{"formula": "amorphous Ga-Zn-O with Ga:Zn = 1:2", "case": "O atom (bonded to 1 Ga and 2 Zn; 3.10 Å from the defect) at an O vacancy holding two H (charge +2; as one H on metal and a hydroxyl; the missing O was bonded to 1 Ga and 3 Zn; nearest metals Zn at 1.7 Å, Zn at 2.0 Å, Zn at 2.9 Å, Ga at 3.0 Å and Zn at 3.1 Å)", "xc": "LAK on r²SCAN geometries", "remark": "such values missed their lab check; a learned potential made the glass; includes a lasting rearrangement of the glass", "quadrupole coupling C_Q of ¹⁷O [MHz]": 3.55}
{"formula": "amorphous In-Ga-O with In:Ga = 1:2", "case": "O atom (bonded to 1 In and 3 Ga at 1.86 to 2.34 Å), sample 6, generated by quenching, no defect introduced", "xc": "r²SCAN with semicore states", "remark": "such values missed their lab check; a learned potential made the glass; the sign means little, as η is near 1", "quadrupole coupling C_Q of ¹⁷O [MHz]": -3.41}
{"formula": "amorphous Ga-Zn oxide (Ga:Zn = 5:1)", "case": "O atom (of a hydroxyl; neighbours Ga at 1.90 Å (which has 4 O), Ga at 2.04 Å (5 O); H at 0.982 Å; 0.98 Å from the defect) at interstitial H (charge +1; as a hydroxyl; nearest metals Ga at 2.3 Å, Ga at 2.4 Å, Ga at 2.6 Å, Zn at 2.6 Å and Ga at 3.1 Å)", "xc": "HSE06 on r²SCAN geometries", "remark": "such values missed their lab check; a learned potential made the glass", "quadrupole coupling C_Q of ¹⁷O [MHz]": 6.08, "field-gradient asymmetry η": 0.72}
{"formula": "amorphous In-Zn-O with In:Zn = 1:3", "case": "O atom (bonded to 1 In and 3 Zn at 1.93 to 2.13 Å), sample 5, generated by quenching, no defect introduced", "xc": "r²SCAN with semicore states", "remark": "such values missed their lab check; a learned potential made the glass", "quadrupole coupling C_Q of ¹⁷O [MHz]": 1.65}
{"formula": "amorphous indium gallium zinc oxide with an atomic ratio of In:Ga:Zn = 5:1:6", "case": "O atom (bonded to 2 In and 2 Zn; 3.03 Å from the defect) at an O vacancy (charge 0; the missing O was bonded to 4 Zn; nearest metals Zn at 1.6 Å, Zn at 1.6 Å, Zn at 1.7 Å, Zn at 2.1 Å and Ga at 3.5 Å)", "xc": "r²SCAN", "remark": "such values missed their lab check; a learned potential made the glass; the sign means little, as η is near 1", "quadrupole coupling C_Q of ¹⁷O [MHz]": -1.31, "field-gradient asymmetry η": 0.99}
{"formula": "amorphous indium gallium zinc oxide with an atomic ratio of In:Ga:Zn = 5:1:3", "case": "O atom (neighbours Zn at 2.02 Å (which has 3 O), Zn at 2.04 Å (4 O), In at 2.12 Å (5 O), In at 2.18 Å (5 O); 2.82 Å from the defect) at an O vacancy holding one H (charge +1; as H on metal; the missing O was bonded to 2 In and 2 Zn; nearest metals In at 1.9 Å, Zn at 2.0 Å, Zn at 2.4 Å, In at 2.6 Å and Ga at 3.5 Å)", "xc": "LAK on r²SCAN geometries", "remark": "such values missed their lab check; a learned potential made the glass", "quadrupole coupling C_Q of ¹⁷O [MHz]": 3.40, "field-gradient asymmetry η": 0.45}
{"formula": "amorphous In-Ga oxide (In:Ga = 2:1)", "case": "O atom (bonded to 3 In; 1.90 Å from the defect) at interstitial H (charge -1; as a hydroxyl; nearest metals Ga at 2.5 Å, In at 2.7 Å, In at 2.8 Å, In at 3.0 Å and In at 3.1 Å)", "xc": "HSE06 on r²SCAN geometries", "remark": "such values missed their lab check; a learned potential made the glass; it may ionize in a larger cell; metals trap two of the electrons, and in HSE06 such forms are almost never as stable as charge +1; includes a lasting rearrangement of the glass", "quadrupole coupling C_Q of ¹⁷O [MHz]": 3.51}
{"formula": "amorphous In-Ga-Zn oxide (In:Ga:Zn = 4:1:1)", "case": "O atom (bonded to 2 In and 1 Zn; 3.68 Å from the defect) at interstitial H (charge +1; as a hydroxyl; nearest metals In at 2.6 Å, In at 2.7 Å, In at 2.7 Å, In at 3.0 Å and In at 3.1 Å)", "xc": "r²SCAN", "remark": "such values missed their lab check; a learned potential made the glass; the sign means little, as η is near 1", "quadrupole coupling C_Q of ¹⁷O [MHz]": 5.01, "field-gradient asymmetry η": 0.95}
{"formula": "amorphous indium gallium zinc oxide with an atomic ratio of In:Ga:Zn = 2:3:1", "case": "O atom (neighbours Ga at 1.93 Å (which has 5 O), Zn at 1.98 Å (4 O), In at 2.14 Å (6 O); 3.54 Å from the defect) at an O vacancy with one H 2.0 Å away (charge -1; as H on metal; the missing O was bonded to 1 In and 2 Ga; the metals nearest to the vacant site are In at 1.5 Å, Ga at 2.0 Å, Ga at 2.6 Å, Zn at 3.3 Å and Ga at 3.4 Å)", "xc": "r²SCAN", "remark": "such values missed their lab check; a learned potential made the glass; it may ionize in a larger cell; metals trap two of the electrons, and in HSE06 such forms are almost never as stable as charge +1", "quadrupole coupling C_Q of ¹⁷O [MHz]": -3.33, "field-gradient asymmetry η": 0.38}
{"formula": "amorphous In-Zn-O with In:Zn = 1:1", "case": "O atom (bonded to 3 In and 1 Zn; 2.90 Å from the defect) at an O vacancy (charge +2; the missing O was bonded to 2 In and 2 Zn; nearest metals Zn at 2.1 Å, In at 2.3 Å, Zn at 2.5 Å, In at 3.0 Å and In at 3.6 Å)", "xc": "r²SCAN", "remark": "such values missed their lab check; a learned potential made the glass; includes a lasting rearrangement of the glass", "quadrupole coupling C_Q of ¹⁷O [MHz]": 2.07, "field-gradient asymmetry η": 0.89}
{"formula": "amorphous indium gallium zinc oxide with an atomic ratio of In:Ga:Zn = 2:1:3", "case": "O atom (neighbours Zn at 1.88 Å (which has 4 O), Zn at 1.90 Å (4 O), In at 2.15 Å (5 O); 3.49 Å from the defect) at an O vacancy holding one H (charge -1; as H on metal; the missing O was bonded to 3 In and 1 Zn; nearest metals In at 2.0 Å, Zn at 2.4 Å, In at 2.4 Å, In at 2.5 Å and Zn at 2.9 Å)", "xc": "HSE06 on r²SCAN geometries", "remark": "such values missed their lab check; a learned potential made the glass; metals trap two of the electrons, and in HSE06 such forms are almost never as stable as charge +1; includes a lasting rearrangement of the glass", "quadrupole coupling C_Q of ¹⁷O [MHz]": 4.34, "field-gradient asymmetry η": 0.64}
{"formula": "amorphous In-Ga-Zn oxide (In:Ga:Zn = 10:1:1)", "case": "O atom (bonded to 2 In, 1 Ga and 1 Zn at 1.87 to 2.18 Å), defect-free, quenched sample 5", "xc": "r²SCAN with semicore states", "remark": "such values missed their lab check; a learned potential made the glass", "quadrupole coupling C_Q of ¹⁷O [MHz]": 3.14}
{"formula": "InGaZnO4 (amorphous, low density, 5.53 g/cm³)", "case": "O atom (bonded to 2 In and 1 Ga; 3.38 Å from the defect) at an O vacancy holding two H (charge 0; as two H on metals; the missing O was bonded to 3 In and 1 Ga; nearest metals Ga at 1.9 Å, In at 2.3 Å, In at 2.4 Å, In at 2.8 Å and Zn at 3.3 Å)", "xc": "LAK on r²SCAN geometries", "remark": "such values missed their lab check; a learned potential made the glass; includes a lasting rearrangement of the glass", "quadrupole coupling C_Q of ¹⁷O [MHz]": 4.75}
{"formula": "amorphous In-Ga-Zn oxide (In:Ga:Zn = 2:1:2)", "case": "O atom (neighbours Zn at 2.01 Å (which has 4 O), In at 2.07 Å (4 O), In at 2.23 Å (6 O), In at 2.30 Å (6 O); 3.77 Å from the defect) at an O vacancy holding one H (charge -1; as H on metal; the missing O was bonded to 2 In and 1 Ga; nearest metals Ga at 1.6 Å, In at 1.6 Å, In at 2.8 Å, Ga at 3.2 Å and Zn at 3.5 Å)", "xc": "LAK on r²SCAN geometries", "remark": "such values missed their lab check; a learned potential made the glass; it may ionize in a larger cell; metals trap two of the electrons, and in HSE06 such forms are almost never as stable as charge +1", "quadrupole coupling C_Q of ¹⁷O [MHz]": 1.97, "field-gradient asymmetry η": 0.51}
{"formula": "amorphous Ga-Zn-O with Ga:Zn = 1:5", "case": "O atom (bonded to 1 Ga and 3 Zn; 3.23 Å from the defect) at an O vacancy holding two H (charge +2; as one H on metal and a hydroxyl; the missing O was bonded to 4 Zn; nearest metals Zn at 1.9 Å, Zn at 2.0 Å, Zn at 2.4 Å, Zn at 2.7 Å and Zn at 3.5 Å)", "xc": "LAK on r²SCAN geometries", "remark": "such values missed their lab check; a learned potential made the glass", "quadrupole coupling C_Q of ¹⁷O [MHz]": 1.54}
{"formula": "amorphous In-Zn-O with In:Zn = 1:2", "case": "O atom (bonded to 2 In and 2 Zn; 2.44 Å from the defect) at an O vacancy (charge +2; the missing O was bonded to 1 In and 3 Zn; nearest metals Zn at 2.3 Å, In at 2.4 Å, Zn at 2.8 Å, Zn at 2.9 Å and Zn at 3.0 Å)", "xc": "LAK on r²SCAN geometries", "remark": "such values missed their lab check; a learned potential made the glass", "quadrupole coupling C_Q of ¹⁷O [MHz]": -4.28}
{"formula": "amorphous In-Ga-O with In:Ga = 1:5", "case": "O atom (bonded to 2 In and 2 Ga; 3.83 Å from the defect) at an O vacancy holding two H (charge +2; as one H on metal and a hydroxyl; the missing O was bonded to 3 Ga; nearest metals Ga at 1.9 Å, Ga at 1.9 Å, Ga at 3.1 Å, Ga at 3.8 Å and Ga at 3.9 Å)", "xc": "LAK on r²SCAN geometries", "remark": "such values missed their lab check; a learned potential made the glass", "quadrupole coupling C_Q of ¹⁷O [MHz]": 1.76}
{"formula": "amorphous indium gallium zinc oxide with an atomic ratio of In:Ga:Zn = 1:4:1", "case": "O atom (bonded to 1 Ga and 2 Zn at 1.81 to 1.94 Å), sample 6, generated by quenching, no defect introduced", "xc": "r²SCAN with semicore states", "remark": "such values missed their lab check; a learned potential made the glass", "quadrupole coupling C_Q of ¹⁷O [MHz]": 4.31}
{"formula": "amorphous Ga-Zn-O with Ga:Zn = 1:1", "case": "O atom (bonded to 1 Ga and 3 Zn; 2.76 Å from the defect) at interstitial H (charge -1; as H on metal; nearest metals Zn at 1.7 Å, Zn at 1.7 Å, Zn at 2.8 Å, Zn at 3.1 Å and Ga at 3.2 Å)", "xc": "r²SCAN", "remark": "such values missed their lab check; a learned potential made the glass; usually not the lowest form at this charge", "quadrupole coupling C_Q of ¹⁷O [MHz]": 3.11, "field-gradient asymmetry η": 0.73}
{"formula": "amorphous indium gallium zinc oxide with an atomic ratio of In:Ga:Zn = 1:3:6", "case": "O atom (bonded to 1 Ga and 2 Zn; to 1 Ga and 3 Zn without the defect; 1.68 Å from the defect) at interstitial H (charge +1; as a hydroxyl; nearest metals Zn at 2.5 Å, Ga at 2.7 Å, In at 2.8 Å, Zn at 3.0 Å and Zn at 3.1 Å)", "xc": "LAK on r²SCAN geometries", "remark": "such values missed their lab check; a learned potential made the glass", "quadrupole coupling C_Q of ¹⁷O [MHz]": -2.64}
{"formula": "amorphous In-Zn-O with In:Zn = 5:1", "case": "O atom (bonded to 2 In and 2 Zn at 2.05 to 2.22 Å), sample 4, generated by quenching, no defect introduced", "xc": "LAK on r²SCAN geometries", "remark": "such values missed their lab check; a learned potential made the glass", "quadrupole coupling C_Q of ¹⁷O [MHz]": 3.59}
{"formula": "amorphous In-Ga-Zn oxide (In:Ga:Zn = 3:2:1)", "case": "O atom (bonded to 4 In at 2.16 to 2.25 Å), defect-free, quenched sample 4", "xc": "LAK on r²SCAN geometries", "remark": "such values missed their lab check; a learned potential made the glass", "quadrupole coupling C_Q of ¹⁷O [MHz]": 2.94}
{"formula": "amorphous In-Zn-O with In:Zn = 1:5", "case": "O atom (bonded to 2 In and 2 Zn; 2.83 Å from the defect) at interstitial H (charge -1; as H on metal; nearest metals Zn at 1.7 Å, In at 1.9 Å, Zn at 2.7 Å, Zn at 2.8 Å and Zn at 3.0 Å)", "xc": "r²SCAN", "remark": "such values missed their lab check; a learned potential made the glass; usually not the lowest form at this charge; includes a lasting rearrangement of the glass", "quadrupole coupling C_Q of ¹⁷O [MHz]": 2.04, "field-gradient asymmetry η": 0.46}
{"formula": "amorphous Ga2O3", "case": "O atom (bonded to 3 Ga; 3.43 Å from the defect) (the higher in coupling of 2 such) at interstitial H (charge -1; as H on metal; nearest metals Ga at 1.7 Å, Ga at 1.8 Å, Ga at 2.6 Å, Ga at 2.9 Å and Ga at 3.2 Å)", "xc": "r²SCAN", "remark": "such values missed their lab check; a learned potential made the glass; usually not the lowest form at this charge", "quadrupole coupling C_Q of ¹⁷O [MHz]": 4.96, "field-gradient asymmetry η": 0.51}